DFT results

InAlN2 (space group Pmc21), Cd substituting for In, under +0.8% of biaxial strain in the (001) plane (on the ordered crystal's own axes), 1 in 8 | revPBE+D3(BJ) | total spin magnetic moment of the cell 0.967 Bohr magnetons | largest local magnetic moment (spin contribution) 0.234 Bohr magnetons
Bi3SbS6, two-dimensional crystal | DFT-LDA | calculated largest spacing between adjacent energy levels near the Fermi level 0.749 eV | calculated occupied-unoccupied gap 0.749 eV
Li3PS4(1 0 0) slab (space group I-42m), thickness t = 5.5 Å | DFT (PBEsol) | valence band maximum below the vacuum level 5.70 eV
wurtzite MgTe (space group P63mc), (10-10) surface, 8.0 Å film | PW91 | valence band maximum below the vacuum level 5.89 eV
base-centered orthorhombic (BCO) NiTi | MACE-MPA-0 (machine-learned potential) | formation energy -0.39 eV/atom [lab value: NiTi (CsCl type, Pm-3m): formation enthalpy = -15.9 kcal/mol, or -0.345 eV/atom (298 K)]
LiBaGaP2 (space group I-4m2), (100) surface, 4.0 Å film | PBE+D3 | valence band maximum below the vacuum level 3.65 eV
GeSi5N8 (space group I-4), neutral Si vacancy (V(Si)) (site 1 of 2), 28-atom simulation cell | DFT (PBE) | average outward breathing displacement of the defect's nearest neighbours 0.124 angstrom | maximum host-atom displacement 0.198 angstrom
Li3AgBe4P4 (space group I4mm) | DFT (PBE) | ΔH_mix relative to LiBeP (P4/nmm) and AgBeP (P4/nmm) -5.540 meV per atom
GeBiSbTe4, neutral Ge vacancy (V(Ge)) in a sheet, 28-atom simulation cell | DFT (PBE) (remark: doubtful) | total spin magnetic moment of the cell 0.159 Bohr magnetons | largest local magnetic moment (spin contribution) 0.025 Bohr magnetons
WMo3N4 (space group P-6m2), neutral N vacancy (next to 6 Mo), 32-atom cell, from the pure elements | DFT (PBE) | defect formation energy 1.31 eV
TiCoSi(1 0 0) slab (space group Pnma), thickness t = 12.2 Å | r2SCAN meta-GGA | electronic DOS in a window of about ±0.2 eV centered on the Fermi energy 0.860 states/eV per atom
Cu2Sb-type MnAlGe (space group P4/nmm), (001) surface, 5.8 Å film | DFT (PBEsol) | workfunction 4.72 eV
VCoSi (space group Pnma), (010) surface, 5.3 Å film | r2SCAN meta-GGA | electronic DOS in a window of about ±0.2 eV centered on the Fermi energy 1.274 states/eV per atom
CoNiGeSi (space group Pmn21) | PET-OMat-S (machine-learned potential) | formation energy -0.37 eV/atom
AlGa2F9 (space group P-3m1) | SevenNet-0 (machine-learned potential) | cell volume per atom 13.3 Å³ per atom
YCBr, two-dimensional crystal | DFT-LDA | workfunction 5.00 eV
Fe, thin film exposing the (001) face, thickness t ≈ 8 Å | DFT (PBEsol) (remark: doubtful) | electronic DOS in a window of about ±0.2 eV centered on the Fermi energy 2.237 states/eV per atom
BiSb3Se4Te2 (space group Pm), two-dimensional crystal, 1-layer | SCAN | electron affinity χ 4.77 eV
Ga3AlN4 (space group Pm), Ge substituting for Al, 1 in 4 | DFT (PBEsol) | energy of substitution 4.09 eV
In2GaSb3 (space group P3m1) | DFT (PBEsol) | shear modulus (VRH average) 22.68 GPa | Hill Young's modulus EH 58.26 GPa | elastic stiffness constant C11 78.11 GPa | elastic stiffness constant C12 29.55 GPa | elastic stiffness constant C13 25.77 GPa | elastic stiffness constant C33 86.50 GPa
RhCo2(0 1 0) slab (space group Immm), thickness t = 7.2 Å | DFT-LDA | calculated band gap 0.00 eV
Sb4Se3SI4 (space group Pm) | PBE+D3(BJ) | ΔH_mix relative to SbSeI (Pnma) and SbSI (Pnma) 1.883 meV per atom
3R-GaSe, neutral Ga vacancy (V(Ga)) (site 1 of 2), 28-atom simulation cell | vdW-DF-C09 (remark: doubtful) | total spin magnetic moment of the cell 0.243 Bohr magnetons | largest local magnetic moment (spin contribution) 0.070 Bohr magnetons
TaRu3 (space group Pm-3m) | DFT (PBEsol) | electronic DOS in a window of about ±0.2 eV centered on the Fermi energy 1.097 states/eV per atom | avg. Fermi velocity vF 4.884 10⁵ m/s
Co4Cu3Ag (space group P-6m2) | PET-OMat-S (machine-learned potential) | bulk elastic modulus 156 GPa
Mo2SSe2Te (space group P3m1), Cl incorporated on the Te sublattice (Cl(Te)), doped at 1 in 4, biaxially strained by +1.6% in the (0001) plane | optB86b-vdW (remark: doubtful: it includes the strain energy of another functional's geometry) | energy of substitution -0.39 eV
NbSiC2 (space group P63mc), neutral C vacancy (V(C)) (next to 1 Nb and 3 Si), 32-atom simulation cell | DFT-LDA | average outward breathing displacement of the defect's nearest neighbours -0.101 angstrom | maximum host-atom displacement 0.323 angstrom
wolframite InTaO4 (space group P2/c) | r2SCAN meta-GGA | calculated band gap 4.26 eV
WC-type TaC(11-20) slab, thickness t = 10.6 Å | DFT (PBEsol) | mean nearest-neighbour (NN) spacing 2.170 angstrom | film thickness measured between the outermost atomic centers 8.812 angstrom | minimum distance between any two atoms 2.035 angstrom
MoS2, sheet | DFT (PBEsol) | valence band maximum below the vacuum level 5.97 eV
Sc3AlGa2N6 (space group C2/m) | PET-OMAD-S (machine-learned potential) | formation energy -1.30 eV/atom
ZrSiTe(1 0 0) slab (space group P4/nmm), thickness t = 9.2 Å | HSE06 hybrid DFT | workfunction 4.42 eV